Computed values

zinc telluride (ZnTe) (F-43m, No. 216) was studied in r²SCAN, where its a-axis length equals 6.114 Å. As measured, ZnTe (F-43m) has a = 6.101 Å.
Within r²SCAN, PtNiCu6(010) (C2/m, No. 12) (9.1 Å thick layer) (remark: doubtful) is found to have a density of states within about 0.2 eV of the Fermi energy of 0.483 states/eV per atom.
Within MS1, the (001) surface of Rh5Pt4 (I4/mmm) (7.7 Å film) (remark: doubtful: it includes the strain energy of another functional's geometry) is found to have a surface energy σ of 2.49 J/m2.
Within r²SCAN, cadmium substituting for zinc (CdZn) in MgZn3S4 (P-43m, No. 215) (sublattice concentration 1/12) is found to have an a-axis length of 5.487 Å, a mean dopant-site bond length (CN = 4) of 2.519 Å and a change in average atomic volume of 1.627 %.